Cr2MoSe4Te2 [P3m1] / HSE06 hybrid DFT (remark: not the ground state; doubtful) / computed band gap: 0.00 eV
Cs2Ag2HfSe4 [C222] / DD-PBE0 / computed band gap: 3.05 eV
COS [R3m], (10-10) plane strained biaxially by +2% / r2SCAN+D3(BJ) / computed band gap: 5.16 eV
NiLu2S4 [Fd-3m] / MS-PBEl (remark: not the ground state) / computed band gap: 0.00 eV
6H-ZnS, uniaxial strain ε = +3% along [11-20] / MN12-SX / computed band gap: 3.01 eV [measured: unstrained ZnS (6H, P63mc): band gap = 3.84 eV]
Sr4BaS5 [I4/mmm] / HSE06 hybrid DFT / computed band gap: 3.33 eV
SiSSe [P2], keeping the GeSSe lattice / HSE06+D3(BJ) / computed band gap: 1.54 eV
InSeBr [P3m1] / rev-vdW-DF2 / computed band gap: 1.42 eV
Ti2TaV3C4 [P-3m1], P = 16 GPa / HSE06 hybrid DFT / computed band gap: 0.00 eV
BaSrGa2 [P2/m], P-1 ordered phase, 56% dissimilar pairs / DFT-LDA / computed band gap: 0.00 eV
SeO2 [Pmc21] / r2SCAN+D3(BJ) / computed band gap: 4.09 eV
NbMoSe4 [Cmm2] / rev-vdW-DF2 / computed band gap: 0.00 eV